First-principles data

nitrogen incorporated in place of oxygen in an amorphous In-Zn-O network (In-to-Zn ratio of 1 to 2) (at an O site originally bonded to Zn at 1.93 Å, Zn at 2.07 Å, Zn at 2.07 Å, Zn at 2.15 Å, Zn at 2.16 Å) was studied in HISS (remark: a learned potential made the glass; not checked against measurements, and a related check on crystals missed; a single hole may be bound too weakly; one site in one model), where its correlation energy U equals -0.42 eV.
N on O's site in amorphous Ga-Zn oxide (Ga:Zn = 5:1) (at an O site originally bonded to Ga at 1.81 Å, Ga at 1.87 Å, Ga at 1.96 Å) was studied in DD-PBE0 (remark: a learned potential made the glass; not checked against measurements, and a related check on crystals missed; a single hole may be bound too weakly; one site in one model), where its correlation energy U equals 0.15 eV.
nitrogen substituting for oxygen in amorphous InGaZnO4 generated with a cooling rate of 270 K/ps (at an O site originally bonded to Zn at 1.93 Å, In at 2.06 Å, In at 2.13 Å) was studied in HSE06 (relaxed in HSE06) (remark: a learned potential made the glass; not checked against measurements, and a related check on crystals missed; one site in one model; includes a lasting rearrangement of the glass), where its correlation energy U equals 1.02 eV.
Within HISS, a Si dangling bond (backed by three Si, a centre of the Pb family) near the interface of SiO2 on Si(001) (model 2) (1.1 Å into the Si from interface 1) (remark: one site in one model; the same calculation in HSE06 failed its lab check) is found to have an effective electron correlation energy, U_eff, of the defect in charge state 0 of 1.32 eV.
an O dangling bond (backed by one Hf) near the interface of amorphous HfO2 on monolayer WS2 (2.0 Å into the amorphous HfO2 from interface 1) was studied in HSE06+D3(BJ) (remark: one site in one model; this method missed its lab check), where its effective electron correlation energy, U_eff, of the defect in charge state 0 equals -0.07 eV.
interstitial H near the interface of HfO2/SiO2 on Si0.75Ge0.25(001) strained to Si (1.6 Å into the amorphous SiO2 from interface 1, the upper (001) face of Si0.75Ge0.25 against SiO2, bonded to 1 O at charge +1, bonded to 1 Si at charge -1) was studied in r2SCAN meta-GGA (remark: one site in one model; a lower state of another sort isn't counted; its depth differs with its charge; the same calculation in HSE06 missed its lab check), where its effective electron correlation energy, U_eff, of the defect in charge state 0 equals -2.36 eV.
an interstitial O2 molecule in amorphous In-Ga-Zn oxide (In:Ga:Zn = 2:1:3) (at a site beside a void where it rests at charge 0 as a triplet O2 molecule, with O bonded to Zn at 2.32 Å, and O bonded to Zn at 2.35 Å) was studied in r2SCAN meta-GGA (remark: a learned potential made the glass; not checked against measurements, and a related check on crystals missed; one site in one model; includes a lasting rearrangement of the glass), where its correlation energy U equals -0.19 eV.
H interstitial near the amorphous SiO2/amorphous InGaZnO4 interface (1.9 Å into the amorphous InGaZnO4 from interface 2, bonded to 1 O at charge +1, bonded to 1 Zn at charge -1) was studied in HSE06 hybrid DFT (remark: one site in one model; the H stays a proton, with its electrons on the stack's own atoms; this method missed its lab check), where its effective electron correlation energy, U_eff, of the defect in charge state 0 equals -1.48 eV.
Within TASK, an O vacancy near the interface of amorphous HfO2 on monolayer WSe2 (4.2 Å into the amorphous HfO2 from interface 2, at a site bonded to 3 Hf) (remark: one site in one model; a nearby site is lower; a lower state of another sort isn't counted; not converged with the cell's size; a lower structure may be missing; the same calculation in HSE06 missed its lab check) is found to have an effective electron correlation energy, U_eff, of the defect in charge state +1 of -0.02 eV.
Within DD-PBE0, N_O in amorphous In-Ga-Zn-O (In:Ga:Zn = 1:4:1) (at an O site originally bonded to Ga at 1.82 Å, Ga at 2.03 Å, Ga at 2.18 Å, In at 2.34 Å) (remark: a learned potential made the glass; not checked against measurements, and a related check on crystals missed; a single hole may be bound too weakly; one site in one model) is found to have a correlation energy U of -0.01 eV.
an O vacancy near the interface of amorphous HfO2 on amorphous InGaZn4O7 (2.9 Å into the amorphous InGaZn4O7 from interface 2, at a site bonded to 1 Ga + 3 Zn) was studied in HSE06 hybrid DFT (remark: one site in one model; a lower structure may be missing; this method missed its lab check), where its effective electron correlation energy, U_eff, of the defect in charge state +1 equals -0.45 eV.
Within HSE06 hybrid DFT, interstitial molecular O2 in amorphous Ga2O3 (at a site beside a void where it rests at charge 0 as a triplet O2 molecule, with O bonded to no metal, and O bonded to no metal) (remark: a learned potential made the glass; not checked against measurements, and a related check on crystals missed; one site in one model) is found to have a correlation energy U of -0.53 eV.
Within r2SCAN meta-GGA, N_O in amorphous In-Ga-Zn-O (In:Ga:Zn = 2:1:1) (mean over sites) (remark: a learned potential made the glass; not checked against measurements, and a related check on crystals missed; a single hole may be bound too weakly) is found to have a correlation energy U of 0.23 eV.
Within HISS, H_i near the SiO2/Si0.75Ge0.25(110) interface, Si0.75Ge0.25 coherently strained to Si (0.6 Å into the Si0.75Ge0.25 from interface 2, bonded to 2 Si at charge +1, bonded to 1 Si at charge -1) (remark: one site in one model; the same calculation in HSE06 missed its lab check) is found to have an effective electron correlation energy, U_eff, of the defect in charge state 0 of -0.20 eV.
Within HSE06 (relaxed in HSE06), N on O's site in amorphous In-Ga-Zn oxide (In:Ga:Zn = 2:1:2) (at an O site originally bonded to Zn at 1.93 Å, Zn at 1.93 Å, In at 2.16 Å, In at 2.22 Å) (remark: a learned potential made the glass; not checked against measurements, and a related check on crystals missed; one site in one model) is found to have a correlation energy U of -0.14 eV.
an interstitial O2 molecule in amorphous In-Zn oxide (In:Zn = 5:1) (at a site beside a void where it rests at charge 0 as a triplet O2 molecule, with O bonded to In at 2.64 Å, and O bonded to In at 2.47 Å) was studied in HSE06 hybrid DFT (remark: a learned potential made the glass; not checked against measurements, and a related check on crystals missed; one site in one model; includes a lasting rearrangement of the glass), where its correlation energy U equals 0.67 eV.
Within HSE06 hybrid DFT, nitrogen incorporated in place of oxygen in an amorphous Ga-Zn-O network (Ga-to-Zn ratio of 1 to 1) (at an O site originally bonded to Ga at 1.92 Å, Ga at 1.96 Å, Zn at 2.00 Å, Zn at 2.21 Å) (remark: a learned potential made the glass; not checked against measurements, and a related check on crystals missed; a single hole may be bound too weakly; one site in one model) is found to have a correlation energy U of 0.23 eV.
Within TASK, an O vacancy near the amorphous SiO2/β-Ga2O3(-201) interface (1.4 Å into the amorphous SiO2 from interface 1, at a site bonded to 2 Si) (remark: one site in one model; not converged with the cell's size; the same calculation in HSE06 missed its lab check) is found to have an effective electron correlation energy, U_eff, of the defect in charge state +1 of -0.74 eV.
Within HSE06 (relaxed in HSE06), O_i defect in amorphous In-Ga oxide, cation ratio In:Ga = 1:1 (at a site where it rests at charge 0 as a peroxide ion, with O bonded to Ga at 1.93 Å, Ga at 1.94 Å, and O bonded to Ga at 1.98 Å, In at 2.15 Å) (remark: a learned potential made the glass; not checked against measurements, and a related check on crystals missed; one site in one model; includes a lasting rearrangement of the glass) is found to have a correlation energy U of -0.25 eV.
nitrogen incorporated in place of oxygen in an amorphous In-Ga-O network (In-to-Ga ratio of 3 to 1) (at an O site originally bonded to In at 2.14 Å, In at 2.19 Å, In at 2.28 Å) was studied in HSE06 (relaxed in HSE06) (remark: a learned potential made the glass; not checked against measurements, and a related check on crystals missed; one site in one model), where its correlation energy U equals -0.50 eV.
nitrogen incorporated in place of oxygen in an amorphous Ga-Zn-O network (Ga-to-Zn ratio of 2 to 1) (at an O site originally bonded to Ga at 1.85 Å, Ga at 1.90 Å, Ga at 1.90 Å) was studied in HISS (remark: a learned potential made the glass; not checked against measurements, and a related check on crystals missed; a single hole may be bound too weakly; one site in one model), where its correlation energy U equals -0.37 eV.
self-localized holes in the peroxide configuration (q = +2) in an amorphous In-Ga-O network with 2 In to every 1 Ga (mean over sites at the top of the valence band) was studied in HSE06 (relaxed in HSE06) (remark: a learned potential made the glass; not checked against measurements, and a related check on crystals missed), where its correlation energy U equals -0.76 eV.
Within HISS, interstitial O in amorphous In-Ga-Zn-O with an In:Ga:Zn atomic ratio of 1:3:2 (at a site where it rests at charge 0 as a peroxide ion, with O bonded to Ga at 1.87 Å, Zn at 2.03 Å, and O bonded to Zn at 2.13 Å, In at 2.20 Å) (remark: a learned potential made the glass; not checked against measurements, and a related check on crystals missed; a single hole may be bound too weakly; one site in one model; includes a lasting rearrangement of the glass) is found to have a correlation energy U of -0.86 eV.
O interstitial near the amorphous Al2O3/amorphous InGaZnO4 interface (2.3 Å into the amorphous InGaZnO4 from interface 1, bonded to 2 O at charge +2, bonded to 2 Ga + 1 Zn at charge -2) was studied in HISS (remark: one site in one model; includes a wider rearrangement of the stack; the defect moves or rebonds away from this site; not converged with the cell's size; the same calculation in HSE06 missed its lab check), where its effective electron correlation energy, U_eff, of the defect in charge state -1 equals -0.65 eV.
O vacancy near the amorphous ZrO2/amorphous Al2O3 interface (3.0 Å into the amorphous Al2O3 from interface 1, at a site bonded to 3 Al) was studied in HSE06 hybrid DFT (remark: one site in one model; not converged with the cell's size; a lower structure may be missing; this method missed its lab check), where its effective electron correlation energy, U_eff, of the defect in charge state +1 equals -0.91 eV.
an N vacancy in the near-interface region of Si3N4 on polar-face Al0.25Ga0.75N (5.8 Å into the Al0.25Ga0.75N from interface 2, the N face, (000-1), of Al0.25Ga0.75N against Si3N4, at a site bonded to 2 Al + 2 Ga) was studied in HISS (remark: one site in one model; the same calculation in HSE06 missed its lab check), where its effective electron correlation energy, U_eff, of the defect in charge state +2 equals 0.08 eV and its effective electron correlation energy, U_eff, of the defect in charge state +1 equals 2.85 eV.
self-localized holes in the peroxide configuration (q = +2) in an amorphous In-Zn-O network with 2 In to every 1 Zn (on atoms within a few Å of an O site at the top of the valence band, originally bonded to Zn at 1.90 Å, Zn at 2.06 Å, In at 2.19 Å, In at 2.34 Å) was studied in HISS (remark: a learned potential made the glass; not checked against measurements, and a related check on crystals missed; a single hole may be bound too weakly; one site in one model), where its correlation energy U equals -1.25 eV.
Hf interstitial (Hf_i) near the interface, m-HfO2(001) on a-SiO2 (1.1 Å into the amorphous SiO2 from interface 2, bonded to 5 O at charge +4, bonded to 6 O at charge -2) was studied in HSE06 hybrid DFT (remark: one site in one model; includes a wider rearrangement of the stack; the defect moves or rebonds away from this site; not converged with the cell's size; this method missed its lab check), where its effective electron correlation energy, U_eff, of the defect in charge state +3 equals -1.46 eV.
N_O in amorphous In-Ga-Zn-O (In:Ga:Zn = 5:1:6) (at an O site originally bonded to Ga at 1.83 Å, Zn at 1.90 Å, In at 2.20 Å) was studied in HISS (remark: a learned potential made the glass; not checked against measurements, and a related check on crystals missed; a single hole may be bound too weakly; one site in one model), where its correlation energy U equals 0.74 eV.
interstitial O in amorphous In-Ga-Zn oxide (In:Ga:Zn = 1:3:6) (at a site where it rests at charge 0 as a peroxide ion, with O bonded to Ga at 1.95 Å, Zn at 2.00 Å, Zn at 2.23 Å, and O bonded to In at 2.31 Å, In at 2.36 Å) was studied in HSE06 hybrid DFT (remark: a learned potential made the glass; not checked against measurements, and a related check on crystals missed; a single hole may be bound too weakly; one site in one model; includes a lasting rearrangement of the glass), where its correlation energy U equals -0.82 eV.
an N vacancy near the interface of SiO2 on Si3N4 (5.0 Å into the amorphous Si3N4 from interface 2, at a site bonded to 3 Si) was studied in r2SCAN meta-GGA (remark: one site in one model; the same calculation in HSE06 missed its lab check), where its effective electron correlation energy, U_eff, of the defect in charge state 0 equals -0.93 eV.
H interstitial near the amorphous HfO2/amorphous InGa3Zn2O8 interface (4.9 Å into the amorphous InGa3Zn2O8 from interface 1, bonded to 1 O at charge +1, bonded to 1 Ga + 1 Zn at charge -1) was studied in r2SCAN meta-GGA (remark: one site in one model; a charge may be bound only by the small cell; its depth differs with its charge; the same calculation in HSE06 missed its lab check), where its effective electron correlation energy, U_eff, of the defect in charge state 0 equals -4.01 eV.